crystal & space group & system & method & remark & result \\
\hline
SiPh(OMe)3 adsorbed on bare Cu(111) & - & molecular adsorbate, areal density 0.67 nm⁻² & r2SCAN+rVV10 & - & net QTAIM charge of the adsorbate -0.08 e; work function shift upon adsorption -1.41 eV \\
reduced-density amorphous InGaZnO$_4$ (ρ = 5.53 g cm⁻³) & - & In atom (neighbours O at 2.06, 2.07, 2.07 and 2.08 Å; nearest metal In at 3.26 Å; 2.54 Å from the defect) at an O vacancy (charge +1; the missing O was bonded to 4 In; nearest metals In at 2.2 Å, In at 2.3 Å, In at 2.5 Å, In at 2.5 Å and Ga at 3.5 Å) & r2SCAN meta-GGA & not checked against measurements; a learned potential made the glass; this method's Ga and In couplings were 30 to 70% too small in two measured radicals; the isotropic part lacks core polarization; this form is never the stable one in HSE06 & A$_{iso}$(¹¹⁵In) 66.6 MHz; smallest-magnitude principal value of the ¹¹⁵In hyperfine tensor 65.1 MHz; A$_{mid}$(¹¹⁵In) (hyperfine principal value of intermediate magnitude) 66.0 MHz; ¹¹⁵In hyperfine interaction along the principal axis of strongest coupling 68.6 MHz \\
diamond cubic Si & Fd-3m & Ge on Si's site next to Zn on Si's site, charge 0, spin 1, about Cs symmetry, nucleus: Si with 3 Si at 2.33 to 2.35 Å and 1 Zn at 2.44 Å, 3.92 Å from the atom with the most spin, mean of 2 alike & r2SCAN on HSE06 geometries & the ground state is unsure; the isotropic part lacks core polarization & A$_{iso}$(²⁹Si) -37.5 MHz; ²⁹Si anisotropic hyperfine parameter b (with A∥ = a + 2b) -12.2 MHz \\
greenockite (cadmium sulphide) & - & copper interstitial defect & DD-RSH-CAM & - & shortest Cu–S bond length, q = +2 2.26 Å; shortest Cu–S bond length, q = +1 2.32 Å \\
Si-Si cleavage reaction between F⁻(aq) and the Si(SiH$_3$)$_2$(OH)-SiH$_3$ cluster model of silicon & - & 4 additional explicit water molecules, 1 M etchant, associative mechanism & ωB97M-V/SMD//B3LYP-D4 & this method missed its lab check & gas-phase electronic contribution to the activation free energy at 25 °C -52.0 kJ/mol; implicit solvation contribution to the free energy barrier at 25 °C 65.9 kJ/mol; ZPE contribution to ΔG‡ at 25 °C 0.3 kJ/mol; thermal enthalpy contribution to the Gibbs free energy of activation at 25 °C 1.6 kJ/mol; entropic contribution (−TΔS‡) to the Gibbs free energy of activation at 25 °C 48.6 kJ/mol \\
isolated system of one neutral silicon atom and one neutral gallium atom & - & ΔE = E$_{pair}$ − ΣE_atom, lowest electronic state identified & scalar-relativistic CCSD(T) & not checked against measurements; less sure, as one determinant describes the pair poorly & interaction energy ΔE$_{int}$ at 0.6 Å 497.8 eV \\
rutile TiO$_2$(110) after surface fluorination to a terminal F coverage of 5.2/nm² and a bridging F coverage of 5.2/nm² & - & etch step *TiF2 + *O + HF(g) + HF(g) → *TiF2-F + *O-H + HF(g) (HF splitting its H-F bond over TiF2 and O, with a second HF as the proton's relay), site with one Ti initially coordinated to four O (1.86, 1.90, 1.90, 2.02 Å) and two F (1.97, 1.97 Å), 1.15 nm² surface cell & RPBE//r2SCAN+rVV10 & not checked against measurements; sensitive to the slab's thickness; the surface is metastable, as it has a lower form & activation barrier relative to the adsorbed state 1.73 eV; transition state energy with respect to the separated reactants 1.62 eV; reverse barrier from the adsorbed products 0.47 eV \\
XeF$_2$ on the clean Ti-terminated TiN(111) surface & - & coverage 1.08 per nm², reacted: split into Xe (on Ti) and 2 × F (on Ti), 2 Xe-F bonds opened & rev-vdW-DF2 & - & shortest F-Ti bond length between adsorbate and surface 2.14 Å \\
bare Ru(0001) & - & (cyclopentadienyl)tris(dimethylamido)hafnium adsorbed on a full inhibitor layer of methanesulfonic acid (bound by MeSO3H → CH3SO3* + ½ H2; 5.7 per nm²), 1.57 nm² cell, gas at 10 Pa & transition-state theory on rev-vdW-DF2//r2SCAN+rVV10 & not checked against measurements; with estimated vibrations & log10 θ$_{eq}$ of the intact molecule at 250 °C, neglecting reactions -10.0 \\
Σ13 (431)[-111] symmetric tilt grain boundary in diamond-cubic C & - & - & r2SCAN meta-GGA & not checked against measurements & work of separation (W$_{sep}$) 7.19 J/m² \\
bare Cu(111) versus amorphous SiO2 with 4.1 OH per nm² & - & initial uptake of HfCl4 after the inhibitor acetic acid (100 Pa; a full layer wherever it stays), precursor at 10 Pa & transition-state theory on rev-vdW-DF2//r2SCAN+rVV10 (no better than guessing on published processes) & this method missed its lab check on sticking probabilities; first steps on ideal surfaces, not a film's selectivity; one patch of a glass that a learned potential made; the slab has a lower form; this approach missed its lab check on selectivity; uptake on Cu(111) is rough; uptake on SiO2 may be too low & decadic logarithm of the uptake rate ratio r(Cu(111))/r(SiO$_2$) at 150 °C 5.2 \\
process e⁻ + W(CO)$_4$ → W(CO)$_3$⁻ + CO (DEA, gas phase) & - & - & B2GP-PLYP-D3(BJ)//ωB97X-D3(BJ) & not checked against measurements & thermochemical reaction threshold ΔE(0 K) 0.13 eV \\
boron incorporated interstitially at the coincidence phase boundary between (001)-oriented TiSi$_2$ in the C54 structure and Ti-terminated, (111)-oriented TiN & - & one solute atom in 1.38 nm², cells matched 7:19 at the surfaces, in-plane twist 4.2°, TiN strains -3.1% and -3.6%, abc setting ordered shortest to longest & r2SCAN meta-GGA & this method missed its lab check; an idealized interface, with no sites tried inside the TiN; may not be fully relaxed; the host has moments that may be an artifact; the interface was relaxed in a higher electronic state; the conductor would break within itself first & ΔW$_{sep}$ per solute atom (Rice-Wang), solute on the TiN fracture surface, negative for embrittlement 1.30 eV; ΔW$_{sep}$/A, solute on the TiN fracture surface 0.15 J/m² \\
gaseous CH2Cl2 & - & name: dichloromethane & binary-encounter-Bethe (BEB) theory on Hartree-Fock orbitals with an ωB97M-V threshold & not checked against measurements & ⟨σ$_{ion}$ v⟩ for Maxwellian electrons at kT_e = 2 eV 1.5e-16 m³/s; ⟨σ$_{ion}$ v⟩ for Maxwellian electrons at kT_e = 3 eV 1.5e-15 m³/s; ⟨σ$_{ion}$ v⟩ for Maxwellian electrons at kT_e = 5 eV 1.1e-14 m³/s; ⟨σ$_{ion}$ v⟩ for Maxwellian electrons at kT_e = 10 eV 6e-14 m³/s \\
Cu native-oxide surrogate, Cu$_2$O(100) with 5.6 bridging OH per square nanometer & - & reaction Hf(NMe2)4 → Hf(NMe2)3* + NMe2* (Hf(NMe2)4 = tetrakis(dimethylamido)hafnium) at a full inhibitor layer of aniline (bound by aniline + OH* → C6H6N* + H2O; 4.2 per nm²), less one molecule per cell,, lateral cell area: 1.43 nm² & HSE06-D3(BJ)//r2SCAN+rVV10 & not checked against measurements; a product has no bond to the surface, and might desorb; a surface atom is drawn up, over an unknown barrier & E(adsorbed products) − E(separated reactants) -0.11 eV \\
Cu_Ir at the Σ5 (310)[001] STGB of CsCl-type IrAl & - & solute coverage of one atom per 0.85 nm² & r2SCAN meta-GGA & not checked against measurements & change in ideal work of separation per segregant atom, Rice-Wang thermodynamic model, segregant at its most favourable site on either fracture surface (negative if embrittling) -0.20 eV; ΔW$_{sep}$ per unit area with the solute on its preferred fracture surface, at the most stable site -0.04 J/m²; surface segregation energy from a substitutional site in bulk IrAl, solute at its most stable site on either fracture surface (negative if bound) -0.64 eV \\
Si-terminated PtSi(011) surface with adsorbed Pt atoms (lattice axes b < a < c) & - & simulation cell of 1.58 nm² in the surface plane & RPBE//rev-vdW-DF2 & not checked against measurements; the surface itself rearranges; at best metastable in rev-vdW-DF2; may be far too high, as forms that rebuild the surface were set aside & integral formation energy per adsorbate at 12.7 nm⁻², Pt(s) reference -0.18 eV \\
single oxygen solute atom on a substitutional site 1.9 Å below the (100) surface of palladium & - & O shifts off the site during geometry optimization & rev-vdW-DF2 & this method missed its lab check on pure metals; metastable, as the impurity lies over 1 eV lower away from the site & substitution energy ΔE$_{sub}$ (O reservoir: H$_2$O gas minus H$_2$, Pd reservoir: solid Pd) 3.35 eV; energy of segregation from the corresponding site 3.9 Å deep to this site (negative if favorable) 0.03 eV \\
Bi on N's site in free-standing monolayer h-BN & - & - & rev-vdW-DF2 & - & ground-state charge for electron chemical potential at midgap 0.00 e \\
transition state in the aqueous cleavage of the Zr-O bond of Zr(OH)2F-OZr(OH)3 (a cluster model of ZrO2) by OH⁻ & - & 3 further explicit waters, etchant at 1 mol/L, hydrolysis; at this point: Zr-O breaks & B3LYP-D4/C-PCM & - & zirconium–oxygen separation along the bond to the leaving group 3.044 Å; imaginary frequency magnitude 110 cm⁻¹ \\
a-In–Ga–Zn–O with cation ratio In:Ga:Zn = 5:1:6 & - & O atom (bonded to 2 In and 1 Zn; 2.49 Å from the defect) at an O vacancy holding one H (charge +1; as H on metal; the missing O was bonded to 2 In and 2 Zn; nearest metals Zn at 2.0 Å, In at 2.3 Å, Zn at 2.4 Å, In at 2.5 Å and Zn at 2.9 Å) & HSE06 on r2SCAN geometries & such values missed their lab check; a learned potential made the glass & ¹⁷O C_Q 4.65 MHz \\
gas-phase reaction MnI → Mn + I & - & - & ωB97M(2)//PBE0-D3(BJ) & - & bond dissociation energy at 298 K (as an enthalpy) 225.7 kJ/mol \\
interstitial chlorine in amorphous indium gallium zinc oxide (In:Ga:Zn = 4:2:3) & - & at a site where it rests at charge -1 as a chloride ion, with Cl bonded to Zn at 2.25 Å, In at 2.73 Å, Zn at 2.74 Å, Fermi level at the conduction band minimum, against ½Cl2 & r2SCAN meta-GGA & a learned potential made the glass; not checked against measurements; one site in one model & E^f (q = -1) -0.33 eV \\
hydroxylated α-Al2O3(0001), with 15.3 bridging OH per nm² & - & Al atom (in C3H7AlO; bonded to O, and to 3 O of the surface) of the adsorbed product of the step O-H* + O-AlMe(OiPr)* → (O)2Al(OiPr)* + CH4 (earlier: AlMe2(OiPr) monomer binds at O-H and loses Me as CH4), coverage 0.73 per nm² & r2SCAN ΔSCF on r2SCAN+rVV10 geometries & its lab check passed, but had no case like this; the product may have lower forms & Al 2p3/2 binding energy shift relative to the substrate peak 0.13 eV; initial-state contribution to the Al 2p3/2 core-level shift relative to the substrate peak -0.29 eV; final-state relaxation term in BE(Al 2p3/2) − BE(substrate Al 2p3/2) 0.42 eV \\
W & Im-3m & in compression along [100], other stresses relaxed & r2SCAN meta-GGA & - & relative volume change at 0.8% compressive strain -0.4 %; relative volume change at 2% compressive strain -0.9 %; relative volume change at 4% compressive strain -1.9 %; relative volume change at 6% compressive strain -2.6 %; relative volume change at 8% compressive strain -3.4 %; relative volume change at 10% compressive strain -3.8 % \\
hydroxylated m-HfO$_2$($\bar{1}$11) with terminal and bridging OH coverages of 2.3 and 2.3 nm⁻² & - & I atom (in HfI2; bonded to Hf) of the adsorbed product of the step O-H* + O-HfI3* → (O)2HfI2* + HI (earlier: HfI4 binds at O-H and loses I as HI), coverage = 0.76/nm2 & HSE06 ΔSCF on r2SCAN+rVV10 geometries & its lab check passed, but had no case like this; the product may have lower forms & I 3d5/2 binding energy (referenced to the vacuum level of the adsorbate-free surface, calibrated to one measured line) 624.19 eV \\
gas-phase ion-pair formation e⁻ + In(MeCp)Me → InMe⁺ + MeCp⁻ + e⁻ & - & - & ωB97M-V//ωB97X-D3(BJ) & not checked against measurements & thermochemical reaction threshold ΔE(0 K) 6.88 eV \\
gas-phase dissociative electron attachment e⁻ + PH(OMe) → P(OMe)⁻ + H & - & - & B2GP-PLYP-D3(BJ)//ωB97X-D3(BJ) & not checked against measurements & thermochemical reaction threshold ΔE(0 K) 2.46 eV \\
crystalline Mo & Im-3m & etch reaction Mo(s) + CO(g) → Mo(CO)(g) & RPBE//r2SCAN+rVV10 & only r2SCAN+rVV10 has a lab check's verdict & overall reaction energy per removed atom 4.75 eV \\
gas-phase dissociative ionization e⁻ + InMe(NH2) → InMe⁺ + NH2 + 2 e⁻ & - & - & r2SCAN-D4//ωB97X-D3(BJ) & not checked against measurements & thermochemical reaction threshold ΔE(0 K) 8.93 eV \\
PSG with a 1:8 P:Si atomic ratio (modeled as Si$_{32}$P$_4$O$_{74}$) & - & reaction Si-O + HBr → Si-Br + H-O of one molecule with one Si-O bond, single typical site: bond length 1.62 Å, Si under attack with 4 O neighbors, departing O with 2 Si neighbors and a bond angle of 148° & r2SCAN+rVV10 & barely checked against measurements; the glass is a bond-switching model; probably about 0.2 eV too low, to judge by coupled cluster on molecules & transition-state energy relative to the gas-phase molecule and pristine glass 1.87 eV; barrier to reaction from the molecule's energetically most favourable state beside the bond 0.93 eV \\
gas-phase DEA reaction ZnHCl + e⁻ → ZnCl⁻ + H & - & - & ωB97M-V//ωB97X-D3(BJ) & not checked against measurements & thermochemical reaction threshold ΔE(0 K) 1.27 eV \\